supported Zn cluster (6 atoms) on clean TiO2(110) in the rutile structure, lowest-energy 3D or upright configuration | r²SCAN+rVV10 (remark: depends on the slab's thickness) | minimum intra-cluster Zn-Zn bond length 2.31 Å | shortest distance to a surface O atom 1.87 Å | total Bader charge of the cluster 2.26 e | total Hirshfeld spin moment of the cluster 0.7 μB | energy to detach the cluster from the support with its shape held frozen (positive if bound) 5.68 eV